{"formula": "L12 Pt3Zn (111) surface", "sg": "Pm-3m", "case": "6.7-Å-thick slab", "xc": "MACE-MPA-0 (machine-learned potential)", "surface energy [J/m²]": 1.4}
{"formula": "NiTi", "sg": "P21/m", "case": "(010) surface, 9.9 Å film", "xc": "PET-OMat-S (machine-learned potential)", "surface energy [J/m²]": 2.0}
{"formula": "ZrTiSi2 (010) surface", "sg": "Pmc21", "case": "5.2-Å-thick slab", "xc": "PET-OMat-S (machine-learned potential)", "surface energy [J/m²]": 2.1}
{"formula": "Ge3SSeTe (010) surface", "sg": "Cm", "case": "10.0-Å-thick slab", "xc": "PBE", "surface energy [J/m²]": 0.2}